Computed values

formula & symmetry & system & method & remark & result \\
\hline
CaAl$_{2}$HfO$_{6}$ & P4/mmm, #123 & lattice parameters set to SrAl$_{2}$HfO$_{6}$ values & PBEsol & doubtful & hole eff. mass (directional harmonic avg.) 0.819 m0 \\
CsPbIF2 & P4/mmm & - & PBE & - & hole eff. mass (directional harmonic avg.) 0.298 m0; Hill-averaged shear modulus G$_{H}$ 10.12 GPa; Young's modulus (Voigt–Reuss–Hill average) 26.76 GPa; elastic stiffness c11 55.19 GPa; elastic stiffness c12 27.91 GPa \\
CdHgZr$_{2}$S$_{6}$ & R32, #155 & +1.6% biaxial strain parallel to (0001), zero out-of-plane strain & LDA & doubtful & hole eff. mass (directional harmonic avg.) 0.411 m0 \\
PbSn3O8 & Cmmm & - & LAK & - & hole eff. mass (directional harmonic avg.) 1.582 m0 \\
Cu$_{3}$In$_{2}$AlO$_{6}$ & C2/m, #12 & - & optB88-vdW & doubtful & hole eff. mass (directional harmonic avg.) 4.375 m0 \\
Li$_{8}$GeO$_{6}$ & R$\bar{3}$, #148 & - & PBEsol & doubtful & hole eff. mass (directional harmonic avg.) 1.407 m0 \\
Ba$_{2}$TiSnO$_{6}$ & P4/mmm, #123 & +2% uniaxial deformation along [001] & r²SCAN & doubtful & hole eff. mass (directional harmonic avg.) 1.170 m0 \\
ZrSi$_{3}$O$_{8}$ & P2/m, #10 & - & PW91 & - & hole eff. mass (directional harmonic avg.) 1.800 m0 \\
Rb$_{2}$PbSnIBr$_{5}$ & Pmmm, #47 & - & vdW-DF-C09 & - & hole eff. mass (directional harmonic avg.) 0.077 m0 \\
Cu2ScAlO4 & P2/m & - & PBE & doubtful & hole eff. mass (directional harmonic avg.) 1.260 m0 \\
ZrSnO4 & C2 & - & PBEsol & doubtful & hole eff. mass (directional harmonic avg.) 3.355 m0 \\
PbSi$_{5}$N$_{8}$ & Pm, #6 & - & PBE & doubtful & hole eff. mass (directional harmonic avg.) 1.970 m0 \\
Be$_{2}$GaN$_{2}$Cl & P$\bar{6}$m2, #187 & - & PBEsol & doubtful & hole eff. mass (directional harmonic avg.) 0.751 m0 \\
InGa$_{2}$P$_{3}$ & Cm, #8 & +0.75% uniaxial deformation along [100] & LDA & - & hole eff. mass (directional harmonic avg.) 0.215 m0; strain energy E$_{s}$ 0.410 meV atom⁻¹; uniaxial stress (tension positive) 0.889 GPa \\
Ga$_{5}$AlN$_{6}$ & Cm, #8 & - & revPBE & - & hole eff. mass (directional harmonic avg.) 0.434 m0 \\
YAlO3 & C2/m & - & PBEsol & doubtful & hole eff. mass (directional harmonic avg.) 1.348 m0 \\
TiSiO$_{4}$ & C2, #5 & - & RPBE & doubtful & hole eff. mass (directional harmonic avg.) 1.722 m0 \\
monoclinic NaOH & P21/m & +1% biaxial strain in the (001) plane & PBE+D4 & doubtful & hole eff. mass (directional harmonic avg.) 1.362 m0 \\
low cristobalite (SiO$_{2}$) & - & +1.12% [110]/[001] shear strain & LDA & - & hole eff. mass (directional harmonic avg.) 1.717 m0 \\
NaCuNb$_{2}$O$_{6}$ & R3, #146 & - & WC & doubtful & hole eff. mass (directional harmonic avg.) 3.836 m0 \\
ZrTi$_{3}$O$_{8}$ & C222, #21 & uniaxially strained by +2% along [001], zero transverse strain & GFN1-xTB (tight binding) & doubtful & hole eff. mass (directional harmonic avg.) 3.213 m0 \\
WMoTe$_{4}$ & P$\bar{6}$m2, #187 & - & PBEsol & doubtful & hole eff. mass (directional harmonic avg.) 0.506 m0 \\
WMoS$_{4}$ & P$\bar{6}$m2, #187 & biaxially strained by -2.4% in the (0001) plane & vdW-DF & - & hole eff. mass (directional harmonic avg.) 0.978 m0; strain energy E$_{s}$ 18.73 meV atom⁻¹; average in-plane normal stress (+ tensile, − compressive) -6.553 GPa \\
Ga$_{3}$AlN$_{4}$ & Pm, #6 & +4.5% [010]/[001] shear strain & PBEsol & doubtful & hole eff. mass (directional harmonic avg.) 0.535 m0 \\